OFR2 predicts that orthorhombic ordered ZrIn0.5Ga0.5 (space group Cmmm) has a reflectance at 589 nm of 48.10 %, a refractive index at 589 nm of 3.142, an extinction coefficient at 589 nm of 2.657, a refractive index at 193 nm of 1.355 and an extinction coefficient at 193 nm of 2.796.